Computed values

- second transition state in the aqueous cleavage of the Si-Cl bond of Si(OSiH3)2(OH)-Cl (a cluster model of SiO2 with leftover Cl) by acid hydrolysis with H3O⁺, 3 further explicit waters, etchant at 1 mol/L, associative path; at this point: Si-Cl breaks and H transfer: ωB97M-V/SMD//B3LYP-D4 WBI(Si–Cl_leaving) 0.33, net atomic charge of the silicon centre from intrinsic atomic orbitals 1.86 e, IAO-derived partial atomic charge on the Cl being displaced -0.65 e